Computed values

With DFT-HSE06, we obtain for a (100) slab of Ni2CeAs2 (space group No. 129) (4.2 Å thick) a calculated band gap Eg of 0.00 eV.